formula, symmetry, case, theory, remark, result
Fe₂PtCo, No. 47, "(110) face, 6.3 Å film", EAM (force field), -, surface energy 2.17 J/m²
Ni3C, R-3c, "(10-10) surface, 6.5 Å film", DFT (r2SCAN), doubtful: it includes the strain energy of another functional's geometry, surface energy 2.34 J/m²
tantalum diarsenide (TaAs₂), No. 12, "(100) face, 8.1 Å film", RPBE, -, work function 4.49 eV
niobium phosphide (NbP), No. 109, "(110) face, 10.5 Å film", DFT-PBE, -, work function 3.58 eV
HfZrO4, P21/c, "(010) surface, 9.7 Å film", DFT (LDA), -, electron affinity 3.83 eV
Ti2BC, P21/m, "(100) surface, 8.7 Å film", PET-OMat-S (machine-learned potential), -, surface energy 1.59 J/m²
MnTe, P63/mmc, "Ni substituting for Mn, 1 in 18", DFT-PBEsol, doubtful, substitution energy 0.15 eV
Hf₃CN₂, No. 71, -, DFT-PBE, -, volume 12.0 Å³ per atom
VW, No. 221, -, DFT-PBEsol, -, volume 14.2 Å³ per atom
hafnium titanate (HfTiO₄), No. 12, -, rev-vdW-DF2, -, calculated smallest direct gap 2.990 eV
Pb₂SnSeTe₂, No. 44, "(100) face, 6.7 Å film", DFT (r2SCAN), -, ionization energy 4.31 eV
B₂NP, No. 160, "(112̄0) face, 5.8 Å film", DFT-PBEsol, -, ionization energy 5.37 eV
Mg₂ZnO₃, No. 10, "neutral O monovacancy (VO) (site 4 of 4), 48-atom cell, from the pure elements", DFT-PBEsol, -, formation energy 5.73 eV
Pb₅S₄Se, No. 12, "neutral Pb monovacancy (VPb) (next to 5 S and 1 Se), 30-atom cell", DFT-PBE, -, mean outward shift of the defect site's first shell of neighbours 0.148 Å; largest shift of a host atom 0.212 Å
In5Al3AsPSb6, Pm, -, DFT-PBEsol, -, highest zone-centre vibration of the computed cell 365.4 cm⁻¹; energy of mixing from In5Al3As2Sb6 and In5Al3P2Sb6 in the Pm structure 1.402 meV/atom
Ru₂Fe₄CoNi₅, No. 107, -, DFT (r2SCAN), -, magnetic moment 1.39 μB per atom